Calculated properties

According to binary-encounter-Bethe (BEB) theory on G0W0 levels//ωB97X-D3(BJ), gaseous CMe (name: methylcarbon) (remark: not checked against measurements) has a Maxwellian EII rate coefficient at kT_e = 2 eV of 1.7e-16 m³/s, a Maxwellian EII rate coefficient at kT_e = 3 eV of 1.2e-15 m³/s, a Maxwellian EII rate coefficient at kT_e = 5 eV of 7.4e-15 m³/s and a Maxwellian EII rate coefficient at kT_e = 10 eV of 3.7e-14 m³/s.

According to binary-encounter-Bethe (BEB) theory on G0W0 levels//ωB97X-D3(BJ), gaseous Sn(hmds) (name: (bis(trimethylsilyl)amido)tin) (remark: not checked against measurements) has a Maxwellian EII rate coefficient at kT_e = 2 eV of 2.2e-15 m³/s, a Maxwellian EII rate coefficient at kT_e = 3 eV of 1.2e-14 m³/s, a Maxwellian EII rate coefficient at kT_e = 5 eV of 5.9e-14 m³/s and a Maxwellian EII rate coefficient at kT_e = 10 eV of 2.7e-13 m³/s.

At the binary-encounter-Bethe (BEB) theory on Hartree-Fock orbitals with an ωB97M-V threshold level, gaseous TiCl4(NMe3) (name: tetrachloro(trimethylamine)titanium) (remark: not checked against measurements) shows a Maxwellian EII rate coefficient at kT_e = 2 eV of 3.3e-16 m³/s and a Maxwellian EII rate coefficient at kT_e = 3 eV of 3.4e-15 m³/s.

According to binary-encounter-Bethe (BEB) theory on G0W0 levels//ωB97X-D3(BJ), gaseous W(iPr)Cl5 (name: pentachloro(isopropyl)tungsten) (remark: not checked against measurements) has a Maxwellian EII rate coefficient at kT_e = 2 eV of 6.7e-16 m³/s, a Maxwellian EII rate coefficient at kT_e = 3 eV of 6.1e-15 m³/s, a Maxwellian EII rate coefficient at kT_e = 5 eV of 4.3e-14 m³/s and a Maxwellian EII rate coefficient at kT_e = 10 eV of 2.3e-13 m³/s.

According to binary-encounter-Bethe (BEB) theory on G0W0 levels//ωB97X-D3(BJ), gaseous MoCp2(NH2)2 (name: diamidobis(cyclopentadienyl)molybdenum) (remark: not checked against measurements) has a Maxwellian EII rate coefficient at kT_e = 2 eV of 3.1e-15 m³/s, a Maxwellian EII rate coefficient at kT_e = 3 eV of 1.6e-14 m³/s, a Maxwellian EII rate coefficient at kT_e = 5 eV of 7.4e-14 m³/s and a Maxwellian EII rate coefficient at kT_e = 10 eV of 3.1e-13 m³/s.

According to binary-encounter-Bethe (BEB) theory on Hartree-Fock orbitals with an ωB97M-V threshold, gaseous Cu(dmae)2 (name: bis(2-dimethylaminoethoxo)copper) (remark: not checked against measurements; its ionization threshold is unsure) has a Maxwellian EII rate coefficient at kT_e = 2 eV of 6e-16 m³/s, a Maxwellian EII rate coefficient at kT_e = 3 eV of 4.7e-15 m³/s, a Maxwellian EII rate coefficient at kT_e = 5 eV of 3.1e-14 m³/s and a Maxwellian EII rate coefficient at kT_e = 10 eV of 1.8e-13 m³/s.

According to binary-encounter-Bethe (BEB) theory on G0W0 levels//ωB97X-D3(BJ), gaseous InMe2(iPr-amd) (name: (N,N'-diisopropylacetamidinato)dimethylindium) (remark: not checked against measurements) has a Maxwellian EII rate coefficient at kT_e = 2 eV of 1.2e-15 m³/s, a Maxwellian EII rate coefficient at kT_e = 3 eV of 8.7e-15 m³/s, a Maxwellian EII rate coefficient at kT_e = 5 eV of 5.4e-14 m³/s and a Maxwellian EII rate coefficient at kT_e = 10 eV of 2.7e-13 m³/s.

According to binary-encounter-Bethe (BEB) theory on G0W0 levels//ωB97X-D3(BJ), gaseous Nb(CF3)Cl4 (name: tetrachloro(trifluoromethyl)niobium) (remark: not checked against measurements) has a Maxwellian EII rate coefficient at kT_e = 2 eV of 2.7e-16 m³/s, a Maxwellian EII rate coefficient at kT_e = 3 eV of 2.9e-15 m³/s, a Maxwellian EII rate coefficient at kT_e = 5 eV of 2.3e-14 m³/s and a Maxwellian EII rate coefficient at kT_e = 10 eV of 1.4e-13 m³/s.

At the binary-encounter-Bethe (BEB) theory on G0W0 levels//ωB97X-D3(BJ) level, gaseous Ru(acac)2(CO) (name: bis(acetylacetonato)(carbonyl)ruthenium) (remark: not checked against measurements) shows a Maxwellian EII rate coefficient at kT_e = 2 eV of 1.6e-15 m³/s, a Maxwellian EII rate coefficient at kT_e = 3 eV of 1e-14 m³/s, a Maxwellian EII rate coefficient at kT_e = 5 eV of 5.8e-14 m³/s and a Maxwellian EII rate coefficient at kT_e = 10 eV of 2.9e-13 m³/s.

According to binary-encounter-Bethe (BEB) theory on Hartree-Fock orbitals with an ωB97M-V threshold, gaseous RuH(PF3) (name: hydrido(trifluorophosphine)ruthenium) (remark: not checked against measurements) has a Maxwellian EII rate coefficient at kT_e = 2 eV of 3.7e-16 m³/s, a Maxwellian EII rate coefficient at kT_e = 3 eV of 2.6e-15 m³/s and a Maxwellian EII rate coefficient at kT_e = 5 eV of 1.5e-14 m³/s.

According to binary-encounter-Bethe (BEB) theory on G0W0 levels//ωB97X-D3(BJ), gaseous GeMe3 (name: trimethylgermanium) (remark: not checked against measurements) has a Maxwellian EII rate coefficient at kT_e = 2 eV of 6.5e-16 m³/s, a Maxwellian EII rate coefficient at kT_e = 3 eV of 4.1e-15 m³/s, a Maxwellian EII rate coefficient at kT_e = 5 eV of 2.3e-14 m³/s and a Maxwellian EII rate coefficient at kT_e = 10 eV of 1.1e-13 m³/s.

At the binary-encounter-Bethe (BEB) theory on G0W0 levels//ωB97X-D3(BJ) level, gaseous RuBr(CO)4 (name: bromotetracarbonylruthenium) (remark: not checked against measurements) shows a Maxwellian EII rate coefficient at kT_e = 2 eV of 8e-16 m³/s, a Maxwellian EII rate coefficient at kT_e = 3 eV of 5.4e-15 m³/s, a Maxwellian EII rate coefficient at kT_e = 5 eV of 3.1e-14 m³/s and a Maxwellian EII rate coefficient at kT_e = 10 eV of 1.5e-13 m³/s.

At the binary-encounter-Bethe (BEB) theory on G0W0 levels//ωB97X-D3(BJ) level, gaseous Ru(allyl)I(CO)3 (name: (allyl)tricarbonyliodoruthenium) (remark: not checked against measurements) shows a Maxwellian EII rate coefficient at kT_e = 2 eV of 1.4e-15 m³/s, a Maxwellian EII rate coefficient at kT_e = 3 eV of 8.8e-15 m³/s, a Maxwellian EII rate coefficient at kT_e = 5 eV of 4.7e-14 m³/s and a Maxwellian EII rate coefficient at kT_e = 10 eV of 2.1e-13 m³/s.

At the binary-encounter-Bethe (BEB) theory on G0W0 levels//ωB97X-D3(BJ) level, gaseous TaCl4(SMe) (name: tetrachloro(methanethiolato)tantalum) (remark: not checked against measurements) shows a Maxwellian EII rate coefficient at kT_e = 2 eV of 5.5e-16 m³/s, a Maxwellian EII rate coefficient at kT_e = 3 eV of 5.1e-15 m³/s, a Maxwellian EII rate coefficient at kT_e = 5 eV of 3.5e-14 m³/s and a Maxwellian EII rate coefficient at kT_e = 10 eV of 1.8e-13 m³/s.

According to binary-encounter-Bethe (BEB) theory on G0W0 levels//ωB97X-D3(BJ), gaseous Ga(CF3) (name: (trifluoromethyl)gallium) (remark: not checked against measurements) has a Maxwellian EII rate coefficient at kT_e = 2 eV of 1.8e-16 m³/s, a Maxwellian EII rate coefficient at kT_e = 3 eV of 1.3e-15 m³/s, a Maxwellian EII rate coefficient at kT_e = 5 eV of 8.2e-15 m³/s and a Maxwellian EII rate coefficient at kT_e = 10 eV of 4.6e-14 m³/s.

At the binary-encounter-Bethe (BEB) theory on G0W0 levels//ωB97X-D3(BJ) level, gaseous B(CF3) (name: (trifluoromethyl)boron) (remark: not checked against measurements) shows a Maxwellian EII rate coefficient at kT_e = 2 eV of 8.7e-17 m³/s, a Maxwellian EII rate coefficient at kT_e = 3 eV of 7.6e-16 m³/s, a Maxwellian EII rate coefficient at kT_e = 5 eV of 5.5e-15 m³/s and a Maxwellian EII rate coefficient at kT_e = 10 eV of 3.4e-14 m³/s.

At the binary-encounter-Bethe (BEB) theory on Hartree-Fock orbitals with an ωB97M-V threshold level, gaseous LaCl3(CO) (name: carbonyltrichlorolanthanum) (remark: not checked against measurements) shows a Maxwellian EII rate coefficient at kT_e = 2 eV of 3.5e-16 m³/s, a Maxwellian EII rate coefficient at kT_e = 3 eV of 3.3e-15 m³/s, a Maxwellian EII rate coefficient at kT_e = 5 eV of 2.3e-14 m³/s and a Maxwellian EII rate coefficient at kT_e = 10 eV of 1.2e-13 m³/s.

At the binary-encounter-Bethe (BEB) theory on G0W0 levels//ωB97X-D3(BJ) level, gaseous NbOCl3 (name: trichlorooxoniobium) (remark: not checked against measurements) shows a Maxwellian EII rate coefficient at kT_e = 2 eV of 1.9e-16 m³/s, a Maxwellian EII rate coefficient at kT_e = 3 eV of 2.1e-15 m³/s, a Maxwellian EII rate coefficient at kT_e = 5 eV of 1.7e-14 m³/s and a Maxwellian EII rate coefficient at kT_e = 10 eV of 9.9e-14 m³/s.

At the binary-encounter-Bethe (BEB) theory on G0W0 levels//ωB97X-D3(BJ) level, gaseous SnCl3(OPh) (name: trichloro(phenoxo)tin) (remark: not checked against measurements) shows a Maxwellian EII rate coefficient at kT_e = 2 eV of 6.7e-16 m³/s, a Maxwellian EII rate coefficient at kT_e = 3 eV of 5.5e-15 m³/s, a Maxwellian EII rate coefficient at kT_e = 5 eV of 3.7e-14 m³/s and a Maxwellian EII rate coefficient at kT_e = 10 eV of 2e-13 m³/s.

According to binary-encounter-Bethe (BEB) theory on G0W0 levels//ωB97X-D3(BJ), gaseous RhCp(vtms) (name: (cyclopentadienyl)(vinyltrimethylsilane)rhodium) (remark: not checked against measurements) has a Maxwellian EII rate coefficient at kT_e = 2 eV of 2.4e-15 m³/s, a Maxwellian EII rate coefficient at kT_e = 3 eV of 1.4e-14 m³/s, a Maxwellian EII rate coefficient at kT_e = 5 eV of 7e-14 m³/s and a Maxwellian EII rate coefficient at kT_e = 10 eV of 3.1e-13 m³/s.

At the binary-encounter-Bethe (BEB) theory on G0W0 levels//ωB97X-D3(BJ) level, gaseous FeCl(CO)4 (name: tetracarbonylchloroiron) (remark: not checked against measurements) shows a Maxwellian EII rate coefficient at kT_e = 2 eV of 4.4e-16 m³/s, a Maxwellian EII rate coefficient at kT_e = 3 eV of 3.2e-15 m³/s, a Maxwellian EII rate coefficient at kT_e = 5 eV of 2e-14 m³/s and a Maxwellian EII rate coefficient at kT_e = 10 eV of 1.1e-13 m³/s.

According to binary-encounter-Bethe (BEB) theory on G0W0 levels//ωB97X-D3(BJ), gaseous C2H4 (name: ethylene) (remark: not checked against measurements) has a Maxwellian EII rate coefficient at kT_e = 2 eV of 1e-16 m³/s, a Maxwellian EII rate coefficient at kT_e = 3 eV of 9.4e-16 m³/s, a Maxwellian EII rate coefficient at kT_e = 5 eV of 6.7e-15 m³/s and a Maxwellian EII rate coefficient at kT_e = 10 eV of 3.7e-14 m³/s.

At the binary-encounter-Bethe (BEB) theory on G0W0 levels//ωB97X-D3(BJ) level, gaseous RhCl(NH2) (name: amidochlororhodium) (remark: not checked against measurements; a ground state's spin is unsure) shows a Maxwellian EII rate coefficient at kT_e = 2 eV of 5.5e-16 m³/s, a Maxwellian EII rate coefficient at kT_e = 3 eV of 3.9e-15 m³/s, a Maxwellian EII rate coefficient at kT_e = 5 eV of 2.2e-14 m³/s and a Maxwellian EII rate coefficient at kT_e = 10 eV of 1e-13 m³/s.

According to binary-encounter-Bethe (BEB) theory on G0W0 levels//ωB97X-D3(BJ), gaseous TeBr3 (name: tellurium tribromide) (remark: not checked against measurements) has a Maxwellian EII rate coefficient at kT_e = 2 eV of 7.9e-16 m³/s, a Maxwellian EII rate coefficient at kT_e = 3 eV of 6e-15 m³/s, a Maxwellian EII rate coefficient at kT_e = 5 eV of 3.5e-14 m³/s and a Maxwellian EII rate coefficient at kT_e = 10 eV of 1.6e-13 m³/s.

At the binary-encounter-Bethe (BEB) theory on G0W0 levels//ωB97X-D3(BJ) level, gaseous Sc(tBu)Cl2 (name: (tert-butyl)dichloroscandium) (remark: not checked against measurements) shows a Maxwellian EII rate coefficient at kT_e = 2 eV of 6e-16 m³/s, a Maxwellian EII rate coefficient at kT_e = 3 eV of 4.8e-15 m³/s, a Maxwellian EII rate coefficient at kT_e = 5 eV of 3.2e-14 m³/s and a Maxwellian EII rate coefficient at kT_e = 10 eV of 1.6e-13 m³/s.

At the binary-encounter-Bethe (BEB) theory on G0W0 levels//ωB97X-D3(BJ) level, gaseous C6H5I (name: iodobenzene) (remark: not checked against measurements) shows a Maxwellian EII rate coefficient at kT_e = 2 eV of 8.3e-16 m³/s, a Maxwellian EII rate coefficient at kT_e = 3 eV of 5.8e-15 m³/s, a Maxwellian EII rate coefficient at kT_e = 5 eV of 3.3e-14 m³/s and a Maxwellian EII rate coefficient at kT_e = 10 eV of 1.5e-13 m³/s.

At the binary-encounter-Bethe (BEB) theory on Hartree-Fock orbitals with an ωB97M-V threshold level, gaseous ZnH(OH) (name: hydrido(hydroxo)zinc) (remark: not checked against measurements) shows a Maxwellian EII rate coefficient at kT_e = 2 eV of 8.5e-17 m³/s.

At the binary-encounter-Bethe (BEB) theory on G0W0 levels//ωB97X-D3(BJ) level, gaseous SeF4 (name: selenium tetrafluoride) (remark: not checked against measurements) shows a Maxwellian EII rate coefficient at kT_e = 2 eV of 2.2e-17 m³/s, a Maxwellian EII rate coefficient at kT_e = 3 eV of 3.6e-16 m³/s, a Maxwellian EII rate coefficient at kT_e = 5 eV of 4.1e-15 m³/s and a Maxwellian EII rate coefficient at kT_e = 10 eV of 3.2e-14 m³/s.

At the binary-encounter-Bethe (BEB) theory on Hartree-Fock orbitals with an ωB97M-V threshold level, gaseous Fe(CO)3 (name: tricarbonyliron) (remark: not checked against measurements) shows a Maxwellian EII rate coefficient at kT_e = 2 eV of 3e-16 m³/s and a Maxwellian EII rate coefficient at kT_e = 3 eV of 1.8e-15 m³/s.

According to binary-encounter-Bethe (BEB) theory on G0W0 levels//ωB97X-D3(BJ), gaseous Bi(SH)3 (name: tris(sulfanyl)bismuth) (remark: not checked against measurements) has a Maxwellian EII rate coefficient at kT_e = 2 eV of 9.2e-16 m³/s, a Maxwellian EII rate coefficient at kT_e = 3 eV of 6.5e-15 m³/s, a Maxwellian EII rate coefficient at kT_e = 5 eV of 3.6e-14 m³/s and a Maxwellian EII rate coefficient at kT_e = 10 eV of 1.6e-13 m³/s.

At the binary-encounter-Bethe (BEB) theory on G0W0 levels//ωB97X-D3(BJ) level, gaseous BO(OH) (name: hydroxooxoboron) (remark: not checked against measurements) shows a Maxwellian EII rate coefficient at kT_e = 2 eV of 3.6e-17 m³/s, a Maxwellian EII rate coefficient at kT_e = 3 eV of 4.5e-16 m³/s, a Maxwellian EII rate coefficient at kT_e = 5 eV of 4e-15 m³/s and a Maxwellian EII rate coefficient at kT_e = 10 eV of 2.6e-14 m³/s.

At the binary-encounter-Bethe (BEB) theory on Hartree-Fock orbitals with an ωB97M-V threshold level, gaseous FeI2(CO)3 (name: tricarbonyldiiodoiron) (remark: not checked against measurements; a ground state's spin is unsure) shows a Maxwellian EII rate coefficient at kT_e = 2 eV of 8.8e-16 m³/s, a Maxwellian EII rate coefficient at kT_e = 3 eV of 6.2e-15 m³/s and a Maxwellian EII rate coefficient at kT_e = 5 eV of 3.4e-14 m³/s.